First-principles data

rutile stannic oxide, hydrogen–gallium complex (Hᵢ–Ga_Sn), charge +1, spin 1/2, about C1 symmetry, nucleus: Sn with 6 O at 2.03 to 2.22 Å, 4.9 Å from the atom with the most spin
functional: HSE
remark: the isotropic part lacks core polarization
smallest-magnitude principal value of the ¹¹⁹Sn hyperfine tensor: 11.5 MHz
¹¹⁹Sn HFC tensor principal value (second largest in magnitude): 13.3 MHz
largest-magnitude ¹¹⁹Sn A-tensor principal component: 13.4 MHz

diamond cubic silicon (Fd-3m), tin–selenium complex (Sn_Si–Se_Si), charge +1, spin 1/2, about C3v symmetry, nucleus: Sn with 3 Si at 2.52 Å and 1 Se at 2.71 Å, part of the defect, 4.15 Å from the atom with the most spin
functional: HSE
remark: probably depends on the cell's size; the isotropic part lacks core polarization
smallest-magnitude principal value of the ¹¹⁹Sn hyperfine tensor: 46.8 MHz
¹¹⁹Sn HFC tensor principal value (second largest in magnitude): 46.8 MHz
largest-magnitude ¹¹⁹Sn A-tensor principal component: -101 MHz

zincblende gallium(III) phosphide, tin replacing phosphorus (Sn_P), charge +1, spin 1, about C3v symmetry, nucleus: Sn with 4 Ga at 2.53 to 2.65 Å, part of the defect and with the most spin
functional: HSE
remark: the ground state is unsure; the isotropic part lacks core polarization
smallest-magnitude principal value of the ¹¹⁹Sn hyperfine tensor: 113 MHz
¹¹⁹Sn HFC tensor principal value (second largest in magnitude): 113 MHz
largest-magnitude ¹¹⁹Sn A-tensor principal component: 599 MHz